- ordered W$_{0.5}$Mo$_{0.5}$O$_2$ in P2/c: PBEsol density of electronic states g(E) within roughly 0.4 eV on either side of the Fermi level 0.355 states/eV per atom